When a Zn atom (bonded to 5 O; 3.72 Å from the defect) at an O vacancy holding one H (charge -1; as H on metal; the missing O was bonded to 2 In and 1 Zn; nearest metals In at 2.0 Å, In at 2.1 Å, Zn at 2.4 Å, Ga at 2.8 Å and Ga at 2.9 Å) in amorphous-phase InGaZnO4 is calculated with HSE06 on r2SCAN geometries (remark: such values missed their lab check; a learned potential made the glass; metals trap two of the electrons, and in HSE06 such forms are almost never as stable as charge +1), the quadrupole coupling C_Q of ⁶⁷Zn is 20.9 MHz.

We ran LAK on r2SCAN geometries on a Zn atom (bonded to 4 O and 1 H; to 4 O without the defect; 2.20 Å from the defect) at interstitial H (charge -1; as H on metal; nearest metals In at 1.8 Å, In at 1.9 Å, Zn at 2.2 Å, Zn at 2.9 Å and Zn at 3.2 Å) in amorphous In-Ga-Zn oxide (In:Ga:Zn = 1:1:2) (remark: such values missed their lab check; a learned potential made the glass; usually not the lowest form at this charge; includes a lasting rearrangement of the glass) and found that its quadrupole coupling C_Q of ⁶⁷Zn is -18.0 MHz.